Crystal	Space group	Theory	E_form [eV/atom]
lithium thallium copper telluride Li2TlCu2Te3	No. 115	DFT (r2SCAN)	-0.49
yttrium thorium carbide YTh3C2	No. 160	DFT (PBEsol)	-0.24
potassium barium germanide KBa3Ge4	No. 10	DFT (r2SCAN)	-0.59
Zn2NF	Pmc21	r2SCAN+rVV10	-1.02
intermetallic Tc2Al3	No. 164	r2SCAN+rVV10	-0.15
intermetallic Cs6HgBi2	No. 225	r2SCAN+rVV10	-0.21
lithium bismuth antimonide Li2BiSb	No. 123	DFT (r2SCAN)	-0.43
intermetallic Li2MgPb3	No. 123	DFT (r2SCAN)	-0.24
TeSeO4	No. 4	r2SCAN+rVV10	-0.90
lithium magnesium platinum antimonide LiMg2Pt3Sb3	No. 44	DFT (r2SCAN)	-0.74
Li2Ba4Cd3P6	Cmcm	r2SCAN+rVV10	-0.98
VSbO4	No. 9	r2SCAN+rVV10	-2.10
TaSbO4	No. 15	hybrid DFT (HSE06)	-2.15
LiLaTi2O6	R3	DFT (r2SCAN)	-3.31
barium rhodium iodide Ba2Rh2I	No. 194	DFT (r2SCAN)	-0.84
Mn3GeC	No. 166	DFT (PBE)	-0.06
lithium technetium rhodium silicide Li4TcRhSi2	No. 115	DFT (r2SCAN)	-0.47
intermetallic ZrNiPt2	No. 139	DFT (r2SCAN)	-0.87
Na3SbSe3	No. 198	DFT (r2SCAN)	-1.00
intermetallic La2Hg17	No. 166	DFT (r2SCAN)	-0.18
potassium platinum phosphide K2PtP2	No. 63	DFT (r2SCAN)	-0.43
Th2AgSi3	P-6m2	DFT (PBEsol)	-0.65
rhenium beryllium aluminum silicide Re3BeAlSi4	No. 8	hybrid DFT (HSE06)	-0.55
Ba[BO(OH)2]2	C2/m	DFT (r2SCAN)	-2.04
BiPdS	P213	DFT (r2SCAN)	-0.40
scandium nickel arsenide Sc3Ni2As3	No. 44	r2SCAN+rVV10	-1.21
VSiAs	No. 139	DFT (r2SCAN)	-0.28
platinum telluride PtTe	No. 160	r2SCAN+rVV10	-0.28
calcium magnesium arsenide CaMgAs	No. 129	DFT (r2SCAN)	-0.82
Ba2Sn	Pnma	hybrid DFT (HSE06)	-0.71
intermetallic Th3IrAl5	No. 189	DFT (r2SCAN)	-0.63
palladium zirconium chloride PdZrCl6	No. 12	r2SCAN+rVV10	-1.57